| Crystal | System | Method | Remark | Result |
|---|---|---|---|---|
| gaseous InF2(thf) | name: difluoro(tetrahydrofuran)indium | ωB97M-V//ωB97X-D3(BJ) | not checked against measurements | adiabatic IE 7.23 eV |
| α-cristobalite SiO$_{2}$(101) surface with 4.9 single silanol groups per nm² | C atom (in a molecule with no bond to the surface; bonded to 3 H and O) of intact adsorbed MeOH, adsorbate coverage of 0.61 per nm² | PBEsol ΔSCF on r2SCAN+rVV10 geometries | its lab check passed, but had no case like this | C 1s BE (vs. E$_{vac}$ of the adsorbate-free surface, one-point calibration to experiment) 292.64 eV |